Formula; Symmetry; Method; Average volume per atom [A^3/atom]
lead nickel fluoride (Pb2Ni3F10); C2/m; PBE+U; 13
Na2CuScF6; Fm-3m; PBEsol; 14